Calculated properties

1. tetragonal BiPt<sub>2</sub>Sc<sub>2</sub>Sb [P-4m2]: DFT-HSE06 theoretical band gap 0.42 eV